Simulation summary

ordered Sn0.2Ge0.2Si0.6 (C2/m) | DFT (r2SCAN) | average electron effective mass 0.24 mₑ